{"formula": "surface reaction HCO_ads → CH_ads + O_ads on single-crystal Mo(111)", "xc": "rev-vdW-DF2", "remark": "this method missed its lab check", "activation barrier relative to the adsorbed reactant [eV]": 0.42}
{"formula": "surface reaction SiCl(CH3)3_ads → Si(CH3)3_ads + Cl_ads on single-crystal Ni(111)", "xc": "RPBE//rev-vdW-DF2", "remark": "the reactant is unbound in this method, so this means little", "activation barrier relative to the adsorbed reactant [eV]": 1.06}
{"formula": "CH3C(CH2)NCCH3(ads) → CH3CNC(CH2)CH2(ads) + H(ads) on Al-terminated θ-phase CuAl2(001)", "xc": "optB88-vdW//rev-vdW-DF2", "remark": "the same calculation in rev-vdW-DF2 missed its lab check", "activation barrier relative to the adsorbed reactant [eV]": 1.18}
{"formula": "surface reaction SiBr(CH3)3_ads → Si(CH3)3_ads + Br_ads on single-crystal W(110)", "xc": "r2SCAN+rVV10//rev-vdW-DF2", "remark": "the same calculation in rev-vdW-DF2 missed its lab check", "activation barrier relative to the adsorbed reactant [eV]": 0.27, "transition-state energy referenced to the vapour-phase reactant [eV]": -0.63}